DFT results

We ran ωB97M-V//ωB97X-D3(BJ) on the gas-phase dissociation MoCl2(NMe2)⁺ → MoCl2 + NMe2⁺ (remark: not checked against measurements; a ground state's spin is unsure; the ion is taken intact, though it has a lower isomer) and found that its D(0 K) is 4.41 eV. We ran ωB97M-V//ωB97X-D3(BJ) on the gas-phase dissociation CrO2H2⁺ (rearranged) → CrO2H⁺ (rearranged) + H (remark: not checked against measurements; unsure, as CCSD(T) disagrees; the double hybrid and the other functionals disagree) and found that its D(0 K) is 1.40 eV. When the gas-phase dissociation Mo(O)Et⁻ → MoEt⁻ + O is calculated with ωB97M-V//ωB97X-D3(BJ) (remark: not checked against measurements; a ground state's spin is unsure), the D(0 K) is 6.49 eV. We ran ωB97M-V//ωB97X-D3(BJ) on the gas-phase dissociation Sc(SiMe3)Cl2⁻ → ScCl2 + SiMe3⁻ (remark: not checked against measurements) and found that its D(0 K) is 3.10 eV. When the gas-phase dissociation GaMeI⁻ → GaI⁻ + CH3 is calculated with ωB97M-V//ωB97X-D3(BJ) (remark: not checked against measurements), the D(0 K) is 2.56 eV. When the gas-phase dissociation Mo(MeCp)(CO)2(NO)⁺ → Mo(MeCp)(CO)2⁺ + NO is calculated with ωB97M-V//ωB97X-D3(BJ) (remark: not checked against measurements; far from the other functionals; the double hybrid and the other functionals disagree; a ground state's spin is unsure), the D(0 K) is 2.48 eV. We ran ωB97M-V//ωB97X-D3(BJ) on the gas-phase dissociation LaOF⁻ → LaO⁻ + F (remark: not checked against measurements; the ion may have a lower form) and found that its D(0 K) is 5.91 eV. When the gas-phase dissociation SiEt2Cl2⁺ → SiEtCl2 + C2H5⁺ is calculated with ωB97M-V//ωB97X-D3(BJ) (remark: not checked against measurements), the D(0 K) is 2.31 eV. When the gas-phase dissociation Al(allyl)Me2⁻ → AlMe2 + allyl⁻ is calculated with ωB97M-V//ωB97X-D3(BJ) (remark: not checked against measurements; the ion is at best metastable), the D(0 K) is 2.48 eV. When the gas-phase dissociation GeF4(NHMe2)⁻ (in loosely held pieces) → GeF3(NHMe2) + F⁻ is calculated with ωB97M-V//ωB97X-D3(BJ) (remark: not checked against measurements), the D(0 K) is 2.81 eV. When the gas-phase dissociation Ti(NH2)(NMe2)2⁺ → Ti(NMe2)2⁺ + NH2 is calculated with ωB97M-V//ωB97X-D3(BJ) (remark: not checked against measurements), the D(0 K) is 3.89 eV. When the gas-phase dissociation GaH2(OtBu)⁺ → GaH2⁺ + OtBu is calculated with ωB97M-V//ωB97X-D3(BJ) (remark: not checked against measurements), the D(0 K) is 2.04 eV.